1. Mg<sub>5</sub>PdAu<sub>6</sub> (Immm): DFT (r2SCAN) bare plasma frequency ω<sub>pl</sub> 6.84 eV, square root of the mean-square Fermi velocity 10.5 ×10⁵ m/s, bulk resistivity × electron mean free path 11.5 ×10⁻¹⁶ Ω m², lowest Drude plasma frequency 6.43 eV, ω<sub>p</sub>,max 7.15 eV, product of bulk resistivity and mean free path (ρ<sub>0λ</sub>) along the optimal axis 10.8 ×10⁻¹⁶ Ω m²
2. Ba<sub>3</sub>YSb<sub>3</sub> (C2/c): r²SCAN+rVV10 shifted to the HSE06 gap 589 nm refractive index along an indicatrix axis inclined at 8° to a 3.67, RI at 589 nm (along b) 3.89, refractive index at 589 nm nearly normal to the ab plane 3.83
3. Y<sub>5</sub>Pd<sub>2</sub>Te (I4/mcm): DFT (r2SCAN) reflectivity (450 nm) 38 %, reflectivity (550 nm) 48 %, reflectivity (633 nm) 54 %, reflectivity (650 nm) 55 %
4. ZrNiCuAl (P63mc): DFT (r2SCAN) volume 14.9 A^3/atom
5. Al<sub>2</sub>O<sub>3</sub> (alumina) (P-31c): DFT (r2SCAN) calculated smallest direct gap 6.74 eV; vs experimental value: Al2O3 (α, R-3c): band gap = 8.8 eV (300 K)
6. MnCu<sub>3</sub>Zn<sub>6</sub> (P2<sub>1</sub>/m): DFT (r2SCAN) formation energy from the elements -0.09 eV/atom
7. Sr<sub>2</sub>Pd<sub>6</sub>P (C2/m): DFT (r2SCAN) reflectivity (450 nm) 46 %, reflectivity (550 nm) 47 %, reflectivity (633 nm) 50 %, reflectivity (650 nm) 49 %
8. elpasolite Rb<sub>2</sub>NaGaF<sub>6</sub>: r²SCAN shifted to the HSE06 gap refractive index n (λ → ∞) 1.44, optical dielectric constant 2.08, optical constant n at 589 nm 1.45, Abbe no. 110, photon energy at which the direct absorption coefficient reaches 1 μm⁻¹ 8.98 eV, calculated energy difference ΔE (absorption onset minus band gap) 0.31 eV
9. Pd<sub>15</sub>P<sub>2</sub> (R-3): DFT (r2SCAN) phosphorus electric field gradient (V<sub>zz</sub>) -2.31 ×10²¹ V/m², η<sub>Q</sub>(P) 0.00
10. Rh<sub>2</sub>Sn (Pnma): DFT (r2SCAN) absorptive part of the interband relative permittivity at 3 eV 12, absorptive part of the interband relative permittivity at 5 eV 7.8
11. La<sub>3</sub>P<sub>2</sub>S (P-3m1): r²SCAN+rVV10 formation energy from the elements -2.08 eV/atom
12. RaYbAgSe<sub>3</sub> (Cmcm): r²SCAN+rVV10 density of states at the Fermi level 0.46 per eV per atom
13. Sc(OH)2Cl (P21/m): r²SCAN+rVV10 average QTAIM atomic volume of Sc 8.7 Å³, average QTAIM atomic volume of O 12.4 Å³, average QTAIM atomic volume of H 2.0 Å³, average QTAIM atomic volume of Cl 24.7 Å³
14. Ca<sub>5</sub>CrN<sub>5</sub> (Pbcm): DFT (r2SCAN) calculated smallest direct gap 0.26 eV
15. D03 Fe<sub>3</sub>Ni: DFT (r2SCAN) elastic stiffness constant C<sub>11</sub> 267 GPa, elastic stiffness constant C<sub>12</sub> 146 GPa, elastic stiffness constant C<sub>44</sub> 123 GPa
16. ScCuSi2 (Cmcm): DFT (r2SCAN) Re ε<sub>r</sub> at 633 nm wavelength -1.5, imaginary part of the relative permittivity at 633 nm 21
17. BaZnIn (P6<sub>3</sub>/mmc): DFT (r2SCAN) zinc electric field gradient (V<sub>zz</sub>) 11.0 ×10²¹ V/m², η<sub>Q</sub>(Zn) 0.00, abs(C<sub>Q</sub>) for Zn 32.5 MHz, highest nuclear quadrupole resonance frequency of zinc 9.76 MHz, indium electric field gradient (V<sub>zz</sub>) 14.3 ×10²¹ V/m², η<sub>Q</sub>(In) 0.00
18. CaIr<sub>4</sub>As<sub>12</sub> (Im-3): DFT (r2SCAN) bare plasma frequency ω<sub>pl</sub> 1.78 eV, square root of the mean-square Fermi velocity 2.79 ×10⁵ m/s, bulk resistivity × electron mean free path 48.7 ×10⁻¹⁶ Ω m²
19. ThEu2H8 (No. 71): DFT (r2SCAN) energy separation to the next valence band of the same spin 0.00 eV
20. Pd2PtGa (Fmmm): DFT (r2SCAN) Fermi-level DOS projected onto Pd 4d orbitals (per eV per Pd atom) 0.44, Fermi-level DOS projected onto Pt 5d orbitals (per eV per Pt atom) 0.87, Fermi-level DOS projected onto Ga 4s orbitals (per eV per Ga atom) 0.11, Fermi-level DOS projected onto Ga 4p orbitals (per eV per Ga atom) 0.20
21. LiAcSi (P6<sub>3</sub>/mmc): DFT (r2SCAN) bare plasma frequency ω<sub>pl</sub> 1.37 eV, square root of the mean-square Fermi velocity 4.73 ×10⁵ m/s, bulk resistivity × electron mean free path 128 ×10⁻¹⁶ Ω m², lowest Drude plasma frequency 1.32 eV, ω<sub>p</sub>,max 1.40 eV, product of bulk resistivity and mean free path (ρ<sub>0λ</sub>) along the optimal axis 125 ×10⁻¹⁶ Ω m²
22. K<sub>2</sub>Ac<sub>2</sub>Zr<sub>3</sub>O<sub>10</sub> (I4/mmm): r²SCAN shifted to the HSE06 gap ordinary refractive index at 589 nm 1.95, index of refraction along c at a wavelength of 589 nm 1.99
23. RbRhF<sub>4</sub> (I4/mcm): DFT (r2SCAN) electron effective mass m* 3.40 m₀
24. NaAg2BiO4 (P4/nmm): hybrid DFT (HSE06) calculated VBM–CBM gap 0.00 eV